- SiH₂Cl₂ adsorbed on an amorphous SiO₂ surface with 2.1 –OTMS and 2.1 OH per nm², not dissociated, surface concentration 0.69E14 cm-2: HSE06-D3//r²SCAN+rVV10 (remark: not checked against measurements; distant slab atoms move, so it may depend on the cell's size; one small patch, and a learned potential made the glass; the surface is metastable, as it has a lower form) Ead (negative values indicate attraction to the surface) -0.55 eV